Computed values

formula & symmetry & theory & result \\
\hline
rocksalt sodium bromide & - & r2SCAN+rVV10 & mean onsite force constant of the sodium atoms 32 N/m; mean onsite force constant of the bromine atoms 41 N/m \\
Cs₂CrF₆ & Fm3̄m & r2SCAN+U & mean onsite force constant of the cesium atoms 32 N/m; mean onsite force constant of the chromium atoms 607 N/m; mean onsite force constant of the fluorine atoms 118 N/m \\
CaGeSeO₆ & P312 & r2SCAN & mean onsite force constant of the calcium atoms 116 N/m; mean onsite force constant of the germanium atoms 471 N/m; mean onsite force constant of the selenium atoms 705 N/m; mean onsite force constant of the oxygen atoms 271 N/m \\
MgMn₃O₇ & R3̄ & r2SCAN+U & mean onsite force constant of the magnesium atoms 173 N/m; mean onsite force constant of the manganese atoms 484 N/m; mean onsite force constant of the oxygen atoms 252 N/m \\
Mg₂Ge₂As₃P & C2 & r2SCAN & mean onsite force constant of the magnesium atoms 96 N/m; mean onsite force constant of the germanium atoms 189 N/m; mean onsite force constant of the arsenic atoms 154 N/m; mean onsite force constant of the phosphorus atoms 164 N/m \\
bismuth tetratitanate & C2/c & r2SCAN & mean onsite force constant of the bismuth atoms 190 N/m; mean onsite force constant of the titanium atoms 338 N/m; mean onsite force constant of the oxygen atoms 195 N/m \\
ZrMnSi & Pnma & r2SCAN & mean onsite force constant of the zirconium atoms 181 N/m; mean onsite force constant of the manganese atoms 151 N/m; mean onsite force constant of the silicon atoms 179 N/m \\
Sr2ScGaS5 & Cmc21 & r2SCAN & mean onsite force constant of the strontium atoms 76 N/m; mean onsite force constant of the scandium atoms 133 N/m; mean onsite force constant of the gallium atoms 178 N/m; mean onsite force constant of the sulfur atoms 112 N/m \\
YPtAs & P6₃/mmc & r2SCAN & mean onsite force constant of the yttrium atoms 86 N/m; mean onsite force constant of the platinum atoms 124 N/m; mean onsite force constant of the arsenic atoms 156 N/m \\
TiBe12 & I4/mmm & r2SCAN & mean onsite force constant of the titanium atoms 207 N/m; mean onsite force constant of the beryllium atoms 153 N/m \\
MgGaCrS₄ & Imma & r2SCAN & mean onsite force constant of the magnesium atoms 114 N/m; mean onsite force constant of the gallium atoms 109 N/m; mean onsite force constant of the chromium atoms 191 N/m; mean onsite force constant of the sulfur atoms 141 N/m \\
Ba2BiTaO6 & R-3 & r2SCAN & mean onsite force constant of the barium atoms 87 N/m; mean onsite force constant of the bismuth atoms 186 N/m; mean onsite force constant of the tantalum atoms 428 N/m; mean onsite force constant of the oxygen atoms 138 N/m \\
Re₃P₄ & C2/m & r2SCAN & mean onsite force constant of the rhenium atoms 325 N/m; mean onsite force constant of the phosphorus atoms 214 N/m \\
HoBi₂O₄I & P4/mmm & r2SCAN & mean onsite force constant of the holmium atoms 176 N/m; mean onsite force constant of the bismuth atoms 208 N/m; mean onsite force constant of the oxygen atoms 151 N/m; mean onsite force constant of the iodine atoms 44 N/m \\
Tb₃Mn₃Ga₂Si & P6̄2m & r2SCAN & mean onsite force constant of the terbium atoms 109 N/m; mean onsite force constant of the manganese atoms 78 N/m; mean onsite force constant of the gallium atoms 100 N/m; mean onsite force constant of the silicon atoms 105 N/m \\
Chevrel-phase YMo₆S₈ & R3̄ & r2SCAN & mean onsite force constant of the yttrium atoms 52 N/m; mean onsite force constant of the molybdenum atoms 336 N/m; mean onsite force constant of the sulfur atoms 158 N/m \\
Na₆MnCl₈ & Fm3̄m & r2SCAN+U & mean onsite force constant of the sodium atoms 36 N/m; mean onsite force constant of the manganese atoms 85 N/m; mean onsite force constant of the chlorine atoms 50 N/m \\
TiRu₇O₁₆ & Immm & r2SCAN & mean onsite force constant of the titanium atoms 168 N/m; mean onsite force constant of the ruthenium atoms 441 N/m; mean onsite force constant of the oxygen atoms 228 N/m \\
CoTiTeO₆ & P3̄1c & r2SCAN+U & mean onsite force constant of the cobalt atoms 111 N/m; mean onsite force constant of the titanium atoms 345 N/m; mean onsite force constant of the tellurium atoms 728 N/m; mean onsite force constant of the oxygen atoms 235 N/m \\
Rb₂PdI₂Br₄ & I4/mmm & r2SCAN+rVV10 & mean onsite force constant of the rubidium atoms 14 N/m; mean onsite force constant of the palladium atoms 207 N/m; mean onsite force constant of the iodine atoms 44 N/m; mean onsite force constant of the bromine atoms 70 N/m \\
Na₂CuScF₇ & Pnma & r2SCAN & mean onsite force constant of the sodium atoms 52 N/m; mean onsite force constant of the copper atoms 249 N/m; mean onsite force constant of the scandium atoms 292 N/m; mean onsite force constant of the fluorine atoms 108 N/m \\
LaZn₅ & P6/mmm & r2SCAN & mean onsite force constant of the lanthanum atoms 100 N/m; mean onsite force constant of the zinc atoms 73 N/m \\
Mg3(BO3)F3 & P63/m & r2SCAN & mean onsite force constant of the magnesium atoms 195 N/m; mean onsite force constant of the boron atoms 628 N/m; mean onsite force constant of the oxygen atoms 338 N/m; mean onsite force constant of the fluorine atoms 134 N/m \\
gallium(II) selenide & C2/m & r2SCAN+rVV10 & mean onsite force constant of the gallium atoms 152 N/m; mean onsite force constant of the selenium atoms 127 N/m \\
copper iron tin sulfide & I4̄2m & r2SCAN & mean onsite force constant of the copper atoms 63 N/m; mean onsite force constant of the iron atoms 127 N/m; mean onsite force constant of the tin atoms 195 N/m; mean onsite force constant of the sulfur atoms 142 N/m \\
LaHfTaO₆ & P3̄1c & r2SCAN & mean onsite force constant of the lanthanum atoms 138 N/m; mean onsite force constant of the hafnium atoms 388 N/m; mean onsite force constant of the tantalum atoms 493 N/m; mean onsite force constant of the oxygen atoms 206 N/m \\
Ca3NbN3 & Cmcm & r2SCAN & mean onsite force constant of the calcium atoms 110 N/m; mean onsite force constant of the niobium atoms 457 N/m; mean onsite force constant of the nitrogen atoms 175 N/m \\
La2MgS4 & Pnma & r2SCAN+rVV10 & mean onsite force constant of the lanthanum atoms 121 N/m; mean onsite force constant of the magnesium atoms 110 N/m; mean onsite force constant of the sulfur atoms 95 N/m \\
Lu₄Zr₃O₁₂ & P1 & r2SCAN & mean onsite force constant of the lutetium atoms 251 N/m; mean onsite force constant of the zirconium atoms 337 N/m; mean onsite force constant of the oxygen atoms 197 N/m \\
spinel ZFO & - & r2SCAN+U & mean onsite force constant of the zinc atoms 157 N/m; mean onsite force constant of the iron atoms 247 N/m; mean onsite force constant of the oxygen atoms 199 N/m \\
cubic perovskite rubidium nickel trifluoride & - & r2SCAN+U & mean onsite force constant of the rubidium atoms 66 N/m; mean onsite force constant of the nickel atoms 201 N/m; mean onsite force constant of the fluorine atoms 92 N/m \\
potassium magnesium hydride & Pm3̄m & r2SCAN & mean onsite force constant of the potassium atoms 48 N/m; mean onsite force constant of the magnesium atoms 106 N/m; mean onsite force constant of the hydrogen atoms 49 N/m \\